When a N-on-Ga antisite defect (NGa) in α-GaN (charge +3, spin 1/2, about Cs symmetry, nucleus: Ga with 4 N at 1.92 to 1.95 Å, 1.92 Å from the atom with the most spin, mean of 2 alike) is calculated with DD-PBE0 on HSE06 geometries (remark: the isotropic part lacks core polarization), the gallium-69 contact hyperfine constant is -106 MHz and the anisotropic part (A∥ − a_iso)/2 of the ⁶⁹Ga hyperfine interaction is -1.23 MHz.